First-principles data

According to DFT-PBEsol, Ru4GeSi3 (R3) has a lattice constant a of 6.656 Å, a unit-cell parameter c of 8.253 Å, a mass per unit volume of 8.828 g/cc, an average nearest-neighbor distance of 2.395 Å, a shortest Si nearest-neighbour distance of 2.386 Å and a maximum first-shell bond length around silicon of 2.967 Å.
At the DFT-PBE level, GeSn4S5 (I4/mmm) shows an atomic volume of 24.7 Å^3/atom.
According to Stillinger-Weber (force field), Cd2SSe (P3m1) (+2.25% biaxial strain in the (11-20) plane) has an atomic volume of 27.1 Å^3/atom.
According to DFT-PBE, ordered Hf0.5Zr0.5GeO4 (P2, No. 3) has a ⟨d⟩ from the Ge site to its 6 NNs of 1.949 Å.
According to PET-MAD-S 1.6 (machine-learned potential), ordered Cd0.6Zn0.4S0.6Se0.4 (Cm, No. 8) has a minimum optical phonon frequency ω_min at the Γ point (imaginary modes negative) of 38.61 cm^-1.
At the PBE+U level, CdCo3Mn4O12 (Im-3) shows a largest local spin magnetic moment μ_spin of 3.740 μB.
At the LAK level, CuCrO2 (C2/m, No. 12) shows a magnetic moment of 0.00 Bohr magnetons per atom.
At the rev-vdW-DF2 level, Pb3TeO6 (P2_1/m, No. 11) shows an E_f of -1.16 eV atom⁻¹.